First-principles data

With r2SCAN+rVV10, we obtain for the ligand transfer F* + SiCl2(CH3)2 → Cl* + SiFCl(CH3)2, which hands Cl to a top Si atom (originally bonded to 3 O and 1 F) on α-cristobalite SiO2(101) with 4.9 F per nm² (1.63 nm² cell) (remark: this method missed its lab check on barriers) an activation energy E_a, referenced to the adsorbed state of 1.92 eV, an energy of the transition state relative to the isolated reactants of 1.51 eV, a reverse barrier from the adsorbed products of 1.77 eV and an overall energy barrier, desorption included (largest energy rise from any state to any later state) of 1.92 eV. With r2SCAN+rVV10//rev-vdW-DF2, we obtain for the reaction cyclo[CCCHCHCHCH]* → CCHCHCHCHC* on Ru/Si-terminated CsCl-type RuSi(110) (remark: the same calculation in rev-vdW-DF2 missed its lab check) an activation energy from the adsorbed reactant of 1.11 eV. Calculations on 2,2,6,6-tetramethyl-3,5-heptanedione (enol) adsorbed on clean (100)-oriented TiN surface (1.78 nm² cell) with RPBE//r2SCAN+rVV10 (remark: not checked against measurements) yield a molecular adsorption energy (negative if bound) of 0.54 eV. Calculations on one He atom on free-standing monolayer 1H-MoS2 with two S vacancies, one in each face and as close as they can be (in its physisorption well) with HSE06-D3(BJ) on r2SCAN+rVV10 geometries yield a computed E_LUMO − E_HOMO at Γ (79 sheet atoms per periodic cell) of 1.68 eV.